Computed values

Compound & Space group & Case & Method & Remark & True tensile stress at 20% strain [GPa] & True tensile stress at 22.5% strain [GPa] & True tensile stress at 25% strain [GPa] & True tensile stress at 27.5% strain [GPa] & True tensile stress at 30% strain [GPa] & True tensile stress at 32.5% strain [GPa] \\
\hline
ZrO2 & P42/nmc & tetragonal phase, pulled along [110] with every other stress component zero & DFT-PBEsol & past the first instability in r2SCAN & 61.7 & 67.1 & 71.8 & 76.2 & 80.0 & 83.5 \\